crystal & space group & case & method & remark & calculated band-gap energy [eV] \\
\hline
FeCo$_{6}$Ni$_{5}$ & P3m1 & - & optB88-vdW & - & 0.00 \\
ordered InSe$_{0.5}$S$_{0.5}$ & Pm & - & HSE06 & - & 1.49 \\
CoAgAl & P3m1 & - & PBE & - & 0.00 \\
ordered WS$_{1.25}$Se$_{0.75}$ & Pm & under biaxial strain of +3% in the (001) plane, other dimensions fixed & GFN1-xTB (tight binding) & doubtful: it relaxed to a cell whose proportions differ from the given one's by over 8% & 1.11 \\